Si: the Si(001) surface with 1 Si and 4 H added, structure 7193f3 | PBEsol | relative energy (starting structure = 0) -1.55 eV